bare NiAl(110) surface, ordered monolayer of the thiol C11H24OS (R-SH → RS* + ½ H2, R = 11-hydroxyundecyl) by optB88-vdW on rev-vdW-DF2 geometries (remark: this kind of calculation missed its lab check) → packing density with the lower energy per molecule (3.46 vs. 4.33) 4.33 molecules/nm²